Simulation summary

DFT-LDA gives a (10-10)-oriented surface of hexagonal La<sub>5</sub>Si<sub>3</sub> [P6<sub>3</sub>/mcm] a surface formation energy of 0.98 J/m^2.

r2SCAN meta-GGA predicts that the (101) surface of NiZnAl4 [I41/amd] (no spin) has a surface formation energy of 1.53 J/m^2.

r2SCAN meta-GGA predicts that a (0001)-oriented surface of hexagonal V<sub>5</sub>Ge<sub>3</sub>B [P6<sub>3</sub>/mcm] has a surface formation energy of 2.15 J/m^2.

r2SCAN meta-GGA gives the (015) surface of Nb3B4 [Immm] a surface formation energy of 2.93 J/m^2.

r2SCAN+rVV10 gives a (101)-oriented surface of tetragonal LiNaS [P4/nmm] a surface formation energy of 0.55 J/m^2.

r2SCAN meta-GGA gives a (001)-oriented surface of monoclinic Zr<sub>2</sub>NiS<sub>4</sub> [Cm] (without spin polarization) a surface formation energy of 0.54 J/m^2.

r2SCAN meta-GGA gives the (111) surface of Y2MnFeO6 [P21/c] a surface formation energy of 1.20 J/m^2.

r2SCAN+rVV10 predicts that a (212)-oriented surface of tetragonal Bi<sub>2</sub>TlCa [P4/mmm] has a surface formation energy of 0.54 J/m^2.

r2SCAN meta-GGA gives the (112) surface of Mg8Pd40Sb7P [I4/mmm] a surface formation energy of 1.44 J/m^2.

r2SCAN+rVV10 predicts that a (010)-oriented surface of orthorhombic BaZnC<sub>2</sub>N<sub>4</sub> [Pbca] has a surface formation energy of 0.65 J/m^2.

r2SCAN meta-GGA predicts that a (12-32)-oriented surface of rhombohedral tricalcium aluminate [R-3] (remark: perhaps lowered by a distortion) has a surface formation energy of 1.39 J/m^2.

r2SCAN meta-GGA predicts that a (101)-oriented surface of tetragonal Nb<sub>5</sub>Ge<sub>3</sub> [I4/mcm] has a surface formation energy of 1.94 J/m^2.

r2SCAN meta-GGA gives a (110)-oriented surface of tetragonal W<sub>3</sub>Nb<sub>2</sub>Ta<sub>4</sub> [I4/mmm] a surface formation energy of 2.78 J/m^2.

r2SCAN meta-GGA gives a (061)-oriented surface of orthorhombic Ni<sub>5</sub>Fe<sub>7</sub> [Cmmm] a surface formation energy of 2.27 J/m^2.

r2SCAN+rVV10 gives the (102) surface of BaAgInSn2 [I-4m2] a surface formation energy of 0.65 J/m^2.

r2SCAN meta-GGA gives a (010)-oriented surface of monoclinic Al<sub>18</sub>Ni<sub>9</sub>Mn<sub>8</sub>Cr [C2/m] a surface formation energy of 1.76 J/m^2.

r2SCAN+rVV10 gives the (210) surface of YIrCu [Pnma] a surface formation energy of 1.63 J/m^2.

r2SCAN+rVV10 predicts that a (021)-oriented surface of monoclinic IrBa<sub>8</sub>O<sub>2</sub> [C2/m] has a surface formation energy of 0.36 J/m^2.

r2SCAN+rVV10 predicts that a (201)-oriented surface of orthorhombic HfK<sub>2</sub>Se<sub>3</sub> [Cmc2<sub>1</sub>] has a surface formation energy of 0.39 J/m^2.

GGA-PBEsol gives a (101)-oriented surface of orthorhombic Ru<sub>2</sub>ThB<sub>2</sub> [Fddd] a surface formation energy of 2.23 J/m^2.

r2SCAN meta-GGA gives the (30-31) surface of GdIr3B2 [P6/mmm] a surface formation energy of 2.13 J/m^2.

r2SCAN+rVV10 gives a (01-1)-oriented surface of triclinic Sn<sub>15</sub>HfH<sub>64</sub> [P1] (remark: perhaps lowered by a distortion) a surface formation energy of 0.09 J/m^2.

r2SCAN meta-GGA predicts that a (100)-oriented surface of triclinic Ta<sub>8</sub>MnLa<sub>7</sub>O<sub>8</sub>N<sub>16</sub> [P1] (remark: may be polar) has a surface formation energy of 1.45 J/m^2.

r2SCAN meta-GGA gives a (211)-oriented surface of tetragonal SnHgK<sub>2</sub>Te<sub>4</sub> [I-42m] a surface formation energy of 0.26 J/m^2.

r2SCAN meta-GGA predicts that a (010)-oriented surface of monoclinic InSc<sub>3</sub>S<sub>6</sub> [C2/c] has a surface formation energy of 0.51 J/m^2.

r2SCAN meta-GGA predicts that a (332)-oriented surface of tetragonal CoNb<sub>4</sub>Si [P4/mcc] (without spin polarization) has a surface formation energy of 2.63 J/m^2.

r2SCAN+rVV10 predicts that a (110)-oriented surface of tetragonal Ga<sub>4</sub>GeAs<sub>2</sub>S [I-42m] has a surface formation energy of 0.83 J/m^2.

r2SCAN meta-GGA gives the (01-12) surface of Lu16Bi15IrO48 [R3] a surface formation energy of 0.74 J/m^2.

r2SCAN+rVV10 predicts that a (001)-oriented surface of monoclinic Al<sub>4</sub>Na<sub>3</sub>KSe<sub>6</sub> [C2/m] has a surface formation energy of 0.55 J/m^2.

r2SCAN meta-GGA predicts that the (10-11) surface of MgZn2P2 [P-3m1] has a surface formation energy of 0.56 J/m^2.

r2SCAN meta-GGA gives a (112)-oriented surface of monoclinic Zr<sub>6</sub>Sb<sub>2</sub>N [C2/m] a surface formation energy of 1.59 J/m^2.

r2SCAN meta-GGA gives a (001)-oriented surface of tetragonal FeNb<sub>4</sub>P [P4/mcc] a surface formation energy of 2.30 J/m^2.